HSE12 predicts that Ra4Sr2Se5S in C2/m (remark: doubtful: it includes the strain energy of another functional's geometry) has an energy of mixing from Ra2SrS3 and Ra2SrSe3 in the Immm structure of 3.510 meV/atom. optB88-vdW predicts that Ra4Sr2Se3S3 in C2 (remark: doubtful: it includes the strain energy of another functional's geometry) has an energy of mixing from Ra2SrS3 and Ra2SrSe3 in the Immm structure of 6.597 meV/atom.